{"formula": "amorphous indium gallium zinc oxide with an atomic ratio of In:Ga:Zn = 1:2:1", "case": "H atom (neighbours Ga at 1.71 Å (which has 3 O); nearest O at 2.25 and 2.35 Å) with the most spin in its sphere at interstitial H (charge 0; as H on metal; nearest metals Ga at 1.7 Å, Ga at 2.7 Å, In at 2.9 Å, Ga at 3.0 Å and Ga at 3.1 Å)", "xc": "DFT (r2SCAN)", "remark": "a learned potential made the glass; this form is never the stable one in HSE06", "one-third of the trace of the ¹H hyperfine tensor [MHz]": 946, "smallest-magnitude principal value of the ¹H hyperfine tensor [MHz]": 938, "intermediate-magnitude principal value of the ¹H hyperfine tensor [MHz]": 943, "¹H hyperfine interaction along the principal axis of strongest coupling [MHz]": 956}
{"formula": "the gas-phase ligand exchange Al(CH3CH(CH3)O)(CH3)2 + BH3 → AlH(CH3)2 + BH2OCH(CH3)2", "xc": "PBE0-D3(BJ)//ωB97X-D3(BJ)", "remark": "not checked against measurements", "enthalpy of reaction at 298 K [kJ mol⁻¹]": -20.1}
{"formula": "zinc-blende-type Al0.67Sc0.33N alloyed with In at a cation fraction of 2.08%", "case": "fully relaxed Al31Sc16InN48 supercell, one special quasi-random structure", "xc": "DFT-LDA", "remark": "not checked against measurements", "energy relative to the wurtzite-type (B4) structure [meV per formula unit]": 99.2}
{"formula": "orthorhombic TiSi(210) surface", "sg": "Pnma, no. 62", "case": "outer planes as cut: Ti2/Ti2/Si2/Si2 at depths of 0.0/0.5/0.6/2.3 Å, axes: 6.5 × 3.6 × 5.0 Å", "xc": "optB88-vdW//rev-vdW-DF2", "remark": "not checked against measurements", "γ_surf (at mid-range chemical potentials) [J m⁻²]": 3.06}
{"formula": "amorphous InGaZnO4", "case": "O atom (bonded to 2 In, 1 Ga and 1 Zn; 3.61 Å from the defect) at an O vacancy holding one H (charge +1; as H on metal; the missing O was bonded to 3 In and 1 Ga; nearest metals Ga at 1.9 Å, In at 2.2 Å, In at 2.4 Å, In at 2.6 Å and Ga at 3.6 Å)", "xc": "DFT (r2SCAN)", "remark": "not checked against measurements; a learned potential made the glass; without the cell's charged background, about 0.2 eV higher per unit of positive charge; with the core hole its sign may differ", "O 1s XPS binding energy shift (initial-state approximation) referenced to the mean of all O sites in the defect-free film [eV]": 0.05, "initial-state contribution to the O 1s binding energy shift, referenced to the same atom with no defect present [eV]": 0.10}
{"formula": "metal-insulator-metal stack of monoclinic (010) ZrO2 with (001) TiN electrodes and an additional oxygen dose of 5.5 × 10¹⁴ atoms/cm²", "case": "Ti atom (bonded to 1 O at 2.05 Å and 5 N at 2.08 to 2.15 Å; bonded to the added O; 4.2 Å into the electrode from the electrode's outer plane) at interstitial O (2.4 Å into the electrode from the electrode's outer plane) in a stack", "xc": "DFT (r2SCAN)", "remark": "one small model of the interface; includes a wider rearrangement of the stack; atoms move off their sites", "titanium net charge from Bader partitioning of the ground-state density [e]": 1.87}
{"formula": "gas-phase reaction [HfMe4]2 → 2 HfMe4", "xc": "ωB97M-V//PBE0-D3(BJ)", "remark": "not checked against measurements", "dissociation enthalpy (T = 298 K) [kJ mol⁻¹]": 40.4, "G(products) − G(reactants) at 298 K and 1 bar [kJ mol⁻¹]": -20, "G(products) − G(reactants) at 500 K and 1 bar [kJ mol⁻¹]": -60, "G(products) − G(reactants) at 700 K and 1 bar [kJ mol⁻¹]": -98}
{"formula": "Al3Sc", "sg": "Pm-3m", "case": "Nb on Al's site at the antiphase boundary on (111), with a shift of 1/2[1-10]", "xc": "r²SCAN (VASP)", "Bader charge of Nb at the site nearest the fault plane [e]": -0.5, "closest niobium–aluminum contact at the position nearest the plane of the fault [Å]": 2.809, "distance of the Nb atom from its nominal position when occupying the site nearest the fault plane [Å]": 0.08, "Q_Bader(Nb), far from the fault [e]": -0.4, "minimum Nb–Al distance far from the fault plane [Å]": 2.827, "distance of the Nb atom from its ideal site in the bulk-like region far from the fault [Å]": 0.01}